First-principles data

Pnma SrCO3(001) on I-42d AgInTe2(110)
functional: r²SCAN+rVV10
work per unit area to separate the interface into two free surfaces: 0.234 J/m²
shortest interfacial contact distance: 2.17 angstrom
interface dipole Δ: -1.23 eV

film of tetragonal BaNb7O9 (001) on 6H SiC (10-10)
functional: r²SCAN+rVV10 with HSE06 band edges
remark: this method failed a lab check: a barrier's change between two metals on one substrate
electron injection barrier: 1.50 eV
hole injection barrier: 1.41 eV